Computed values

rev-vdW-DF2//r²SCAN+rVV10 run on α-cristobalite SiO2(101) with 4.9 F per nm² and adsorbed CH4, coverage 0.61 per nm², intact (remark: not checked against measurements) finished: electronic adsorption energy ΔE_ads, exothermic negative = -0.13 eV
HSE06-D3//r²SCAN+rVV10 run on Cl2 on OH/H-terminated Si(100)-(2×1), one of each per dimer, with the OH groups all on one side of the dimer row, coverage 0.85 per nm², intact (remark: not checked against measurements; at best metastable, as a reacted form is lower in r2SCAN+rVV10) finished: electronic adsorption energy ΔE_ads, exothermic negative = -0.35 eV
RPBE-D3//r²SCAN+rVV10 run on SiH2(NHtBu)2 adsorbed on fluorinated α-Al2O3(0001), with 15.3 bridging F per nm², coverage 0.73 per nm², intact (remark: not checked against measurements) finished: electronic adsorption energy ΔE_ads, exothermic negative = -0.56 eV
rev-vdW-DF2 run on NH-precovered Ru(0001) (5.9 NH per nm²) with adsorbed N2H4, 1.02 nm² cell (remark: this method missed its lab check on clean surfaces) finished: adsorbate binding energy (negative = attractive) = -1.29 eV, change in adsorption energy relative to the clean surface (positive = weaker binding) = 0.44 eV
HSE06-D3//r²SCAN+rVV10 run on trisilylamine adsorbed on fluorinated monoclinic HfO2(001), with 7.6 bridging F per nm², coverage 0.95 per nm², intact (remark: not checked against measurements; one of several forms of this termination; the surface is metastable, as it has a lower form; at best metastable, as a reacted form is lower in r2SCAN+rVV10) finished: electronic adsorption energy ΔE_ads, exothermic negative = -1.15 eV
optB88-vdW//rev-vdW-DF2 run on CH3CH2OH adsorbed on Rh(111) precovered with 9.9 CO per nm², 1.01 nm² cell (remark: the same calculation in rev-vdW-DF2 missed its lab check on clean surfaces) finished: adsorbate binding energy (negative = attractive) = -0.84 eV, change in adsorption energy relative to the clean surface (positive = weaker binding) = -0.03 eV
rev-vdW-DF2 run on Ti(NMe2)4 adsorbed on bare Mo(110), coverage 0.89 per nm², intact (remark: the same calculation in r2SCAN+rVV10 missed its lab check) finished: electronic adsorption energy ΔE_ads, exothermic negative = -3.11 eV